{"compound": "SbGaCl₆", "space_group": "R3̄", "method": "PBEsol", "me* [m0]": 0.96}
{"compound": "AgLiWO₄", "space_group": "I4̄", "method": "HSE06", "me* [m0]": 0.70}
{"compound": "Zr₅SSe₉", "space_group": "P3m1", "method": "HLE17", "me* [m0]": 0.63}
{"compound": "CaTiN₂", "space_group": "P3m1", "method": "rVV10", "remark": "doubtful", "me* [m0]": 2.34}
{"compound": "ScGaBr₆", "space_group": "Fm3̄m", "method": "r2SCAN", "remark": "doubtful", "me* [m0]": 0.25}
{"compound": "SrPdBr6", "space_group": "R-3", "method": "PBEsol", "me* [m0]": 1.58}
{"compound": "Ga2Al2NP3", "space_group": "Cm", "system": "+2% biaxial strain in the (100) plane", "method": "PBEsol", "remark": "doubtful", "me* [m0]": 0.19}
{"compound": "KTaO3", "space_group": "Pm-3m", "system": "+1% biaxial strain in the (110) plane, other dimensions held", "method": "r2SCAN-L", "me* [m0]": 0.43, "experimental value": "unstrained KTaO3 (perovskite, Pm-3m): electron mass 0.8 m_e (density-of-states, Seebeck coefficient)"}
{"compound": "AlGaP2Te4Se4", "space_group": "P1", "system": "+1% uniaxial strain along [100]", "method": "r2SCAN", "me* [m0]": 0.63}
{"compound": "CsKLaBiSe₄", "space_group": "P2/m", "method": "PBEsol", "remark": "doubtful", "me* [m0]": 0.29}
{"compound": "BaSrTl₄O₄", "space_group": "P2/m", "method": "rVV10", "me* [m0]": 0.27}
{"compound": "C₃H₆N₈", "space_group": "P1̄", "system": "1.5 GPa", "method": "r2SCAN+D3(BJ)", "remark": "doubtful", "me* [m0]": 4.15}
{"compound": "Pb₂MgZnS₄", "space_group": "Pm", "method": "WC", "me* [m0]": 0.67}
{"compound": "CdMgSeTe", "space_group": "Pmn2₁", "method": "WC", "me* [m0]": 0.12}
{"compound": "titanite-type CaGe₂O₅", "space_group": "C2/c", "method": "PBEsol", "me* [m0]": 0.34}
{"compound": "AlAsSiS", "space_group": "P3m1", "system": "under biaxial strain of -1% in the (0001) plane", "method": "rev-vdW-DF2", "me* [m0]": 0.49}
{"compound": "C₁₀H₁₄O₄Pt", "space_group": "P1̄", "system": "under biaxial strain of -1.6% in the (001) plane", "method": "HSE06+D3", "me* [m0]": 2.21}
{"compound": "Mg₂LuSbO₆", "space_group": "R3", "method": "WC", "me* [m0]": 0.37}
{"compound": "Mg₂CdZn₂Se₅", "space_group": "I4̄m2", "system": "uniaxially strained by +1.2% along [100]", "method": "r2SCAN", "me* [m0]": 0.16}
{"compound": "Ag₂CdSiS₃Te", "space_group": "Cm", "method": "vdW-DF-cx", "me* [m0]": 0.14}
{"compound": "trippkeite (copper(II) metaarsenite)", "system": "under biaxial strain of -1.5% in the (110) plane", "method": "r2SCAN+D3(BJ)", "remark": "doubtful", "me* [m0]": 2.91}
{"compound": "zinc fluorotitanate (ZnTiF₆)", "space_group": "P3̄1c", "method": "LDA", "me* [m0]": 3.48}
{"compound": "Na₃ScCl₆", "space_group": "R3", "system": "lattice fixed to that of Na₃LuCl₆", "method": "r2SCAN", "remark": "doubtful", "me* [m0]": 6.82}
{"compound": "magnesium dicarbide (MgC₂)", "space_group": "P4₂/mnm", "system": "under biaxial strain of +1.5% in the (110) plane", "method": "mTASK", "me* [m0]": 0.42}